Calculated properties

CaClI (C2/m, No. 12) was studied in DSH, where its theoretical band gap equals 6.82 eV.
C9H8BrNO2 (P-1, No. 2) (under 2 GPa pressure) was studied in HSE06+D3, where its theoretical band gap equals 2.60 eV.
Within r²SCAN, ScHfP (P4/nmm) is found to have a mean atomic volume of 18.7 A^3/atom.
Hg2Cd2S3Se (Pm, No. 6) (under biaxial strain of -2.25% in the (010) plane) was studied in Stillinger-Weber (force field), where its elastic strain energy equals 9.546 meV per atom and its average of the two in-plane principal stresses (tension taken as positive) equals -2.681 GPa.
Pt9Zr2Mg (P4/mmm, No. 123) (at the lattice parameters of MgTi2Pt9) was studied in r²SCAN, where its DOS within ~0.4 eV of EF equals 0.474 states/eV per atom.
Zn3Cd2MgTe6 (Cm, No. 8) (under biaxial strain of -2.25% in the (010) plane) was studied in HSE06, where its theoretical minimum direct band gap equals 1.847 eV.
Within LDA, Li2Cu2Pd (R-3m, No. 166) (at the lattice parameters of PdCu2Zn2) is found to have a theoretical band gap of 0.00 eV.
Bi3S4 (R-3m, No. 166) (under biaxial strain of -1.6% in the (0001) plane) was studied in HSE06+D3(BJ), where its theoretical band gap equals 0.00 eV.
Within r²SCAN, TiFeIr6 (P-6m2) (remark: not the ground state) is found to have a net magnetic moment μ of 0.35 μB per atom.
Within HSE06, LuPdAl (Pnma) (-1.5% uniaxial strain along [001]) is found to have a DOS within ~0.4 eV of EF of 0.345 states/eV per atom, an elastic strain energy of 1.010 meV per atom and an axial stress under uniaxial loading (tensile positive) of -1.251 GPa.
Within PBEsol, inverse Heusler CoFe2Si is found to have a DOS within ~0.2 eV of EF of 0.412 states/eV per atom, an avg. Fermi velocity vF of 4.070 10⁵ m/s, a spin polarization near the Fermi level of 47.19 %, a VRH shear modulus G of 103.3 GPa, a VRH Young's modulus of 272.0 GPa and a C11 of 321.4 GPa.
FeCr3Nb2 (R-3m, No. 166) was studied in PBEsol, where its formation enthalpy equals -0.06 eV/atom.